Simulation summary

NbZr2TiSi4 (Pm, #6); rVV10; electronic density of states near the Fermi level (within about 0.2 eV) 0.451 states/eV per atom
Ag2Cu3Se4 (P-43m), -0.8% biaxial strain in the (001) plane; DFT (LDA) (remark: doubtful); electronic density of states near the Fermi level (within about 0.2 eV) 0.724 states/eV per atom
WIrO6 (P4/mmm, #123), +1% biaxial strain in (100), no Poisson relaxation; DFT (LDA); electronic density of states near the Fermi level (within about 0.2 eV) 0.415 states/eV per atom
ZrSeTe, sheet; DFT-PBEsol; electronic density of states near the Fermi level (within about 0.2 eV) 0.278 states/eV per atom; mean in-plane stiffness (2D Young's modulus) 47.22 N/m
Ge2SbGaTe5 (P3m1, #156), at p = 1 GPa; rSCAN; electronic density of states near the Fermi level (within about 0.2 eV) 0.240 states/eV per atom
Nb2CrSe4 (C2/m); DFT-PBEsol (remark: doubtful); electronic density of states near the Fermi level (within about 0.2 eV) 0.865 states/eV per atom
NbSe2 (P63/mmc, #194), at p = 1 GPa; GFN1-xTB (tight binding); electronic density of states near the Fermi level (within about 0.2 eV) 1.419 states/eV per atom
TaNbCo6 (P-6m2, #187), uniaxial strain ε = +0.75% along [11-20]; DFT-PBE; electronic density of states near the Fermi level (within about 0.2 eV) 0.997 states/eV per atom; strain energy per atom 0.638 meV atom⁻¹; axial stress under uniaxial loading (tensile positive) 2.319 GPa
CrNi3 (I4/mmm, #139), at p = 6 GPa; BLYP; electronic density of states near the Fermi level (within about 0.2 eV) 0.901 states/eV per atom; average band velocity magnitude at EF 2.612 10⁵ m/s; spin polarisation in the vicinity of the Fermi level 38.14 %; largest atomic spin magnetic moment 1.291 μ_B
AlBNSb (R3m, #160); LAK; electronic density of states near the Fermi level (within about 0.2 eV) 0.144 states/eV per atom
LiMo3S6 (P-3m1, #164), at p = 4.5 GPa; DFT-PBEsol; electronic density of states near the Fermi level (within about 0.2 eV) 0.521 states/eV per atom
Zr2Ag (I4/mmm, #139); DFT-r2SCAN; electronic density of states near the Fermi level (within about 0.2 eV) 0.563 states/eV per atom; average band velocity magnitude at EF 4.418 10⁵ m/s
Ti3MoSi3Ge (Pm), -1% biaxial strain in the (001) plane; DFT-PBE; electronic density of states near the Fermi level (within about 0.2 eV) 0.568 states/eV per atom
PbPdO2 (Imma); DFT-PBE (remark: doubtful); electronic density of states near the Fermi level (within about 0.2 eV) 0.060 states/eV per atom
Ti3AlN4 (P3m1, #156); DFT-PBEsol; electronic density of states near the Fermi level (within about 0.2 eV) 0.608 states/eV per atom; isotropic shear modulus μ (Hill approximation) 58.58 GPa; Young's modulus (Voigt–Reuss–Hill average) 160.3 GPa; elastic stiffness constant C11 288.0 GPa; elastic stiffness constant C12 160.4 GPa; elastic stiffness constant C13 169.5 GPa
TaNbN2 (P-6m2); DFT (LDA); electronic density of states near the Fermi level (within about 0.2 eV) 0.080 states/eV per atom
HfV2WN4 (P3m1, #156), at p = 4.5 GPa; DFT-PBE; electronic density of states near the Fermi level (within about 0.2 eV) 0.437 states/eV per atom
Cu2SnAg (P-6m2); RPBE; electronic density of states near the Fermi level (within about 0.2 eV) 0.449 states/eV per atom; average band velocity magnitude at EF 8.556 10⁵ m/s
PbSi2CGe2 (P3m1, #156), +1.6% biaxial strain in (0001), no Poisson relaxation; r²SCAN+rVV10; electronic density of states near the Fermi level (within about 0.2 eV) 0.218 states/eV per atom; strain energy per atom 5.147 meV atom⁻¹; direction-averaged in-plane stress σip (positive for tension) 2.887 GPa
AgInCuSn (Pm); vdW-DF-cx; electronic density of states near the Fermi level (within about 0.2 eV) 0.338 states/eV per atom
NdRh3C (Pm-3m, #221); DFT-PBE (remark: doubtful); electronic density of states near the Fermi level (within about 0.2 eV) 4.493 states/eV per atom
CdSnSeTe (Pmm2, #25); PBE+D3(BJ); electronic density of states near the Fermi level (within about 0.2 eV) 0.133 states/eV per atom; isotropic shear modulus μ (Hill approximation) 19.90 GPa; Young's modulus (Voigt–Reuss–Hill average) 50.54 GPa
CrTiHfN3 (Imm2, #44), biaxially strained by +1% in the (001) plane; DFT-PBEsol; electronic density of states near the Fermi level (within about 0.2 eV) 0.354 states/eV per atom; spin polarisation in the vicinity of the Fermi level -19.25 %; largest atomic spin magnetic moment 1.983 μ_B; strain energy per atom 2.911 meV atom⁻¹; direction-averaged in-plane stress σip (positive for tension) 5.042 GPa
RhCuAl2 (P4mm, #99), biaxially strained by +2% in the (001) plane; BLYP; electronic density of states near the Fermi level (within about 0.2 eV) 0.464 states/eV per atom; average band velocity magnitude at EF 5.111 10⁵ m/s; strain energy per atom 6.244 meV atom⁻¹; direction-averaged in-plane stress σip (positive for tension) 3.304 GPa
alpha′-Ag3In, biaxially strained by +0.5% in the (110) plane; RPBE; electronic density of states near the Fermi level (within about 0.2 eV) 0.288 states/eV per atom; average band velocity magnitude at EF 12.46 10⁵ m/s
NbSnS2Se2 (P3m1, #156); r²SCAN+D3(BJ); electronic density of states near the Fermi level (within about 0.2 eV) 0.395 states/eV per atom
K2LiMnF6 (Fm-3m, #225); DFT-PBEsol; electronic density of states near the Fermi level (within about 0.2 eV) 0.439 states/eV per atom; spin polarisation in the vicinity of the Fermi level 100 %; largest atomic spin magnetic moment 3.252 μ_B
CoNiAl2 (P2/m, #10); DFT-PBE; electronic density of states near the Fermi level (within about 0.2 eV) 0.695 states/eV per atom; average band velocity magnitude at EF 3.392 10⁵ m/s; spin polarisation in the vicinity of the Fermi level -37.79 %; largest atomic spin magnetic moment 0.737 μ_B
TiCrO2Br2 (Pmm2, #25), fixed TiCrO2Cl2 cell; r²SCAN+rVV10; electronic density of states near the Fermi level (within about 0.2 eV) 0.416 states/eV per atom; spin polarisation in the vicinity of the Fermi level 100 %; largest atomic spin magnetic moment 2.571 μ_B
Mg2Co3Ni3C2 (P-4m2, #115); DFT-PBEsol; electronic density of states near the Fermi level (within about 0.2 eV) 0.594 states/eV per atom
CdSiAs2 (R3m), +2.4% biaxial strain in the (0001) plane, other dimensions held; DFT-PBE; electronic density of states near the Fermi level (within about 0.2 eV) 0.273 states/eV per atom
Fe4Co3Pt (Cmmm, #65), uniaxial strain ε = +2% along [010]; LAK; electronic density of states near the Fermi level (within about 0.2 eV) 0.597 states/eV per atom; spin polarisation in the vicinity of the Fermi level -58.00 %; largest atomic spin magnetic moment 3.187 μ_B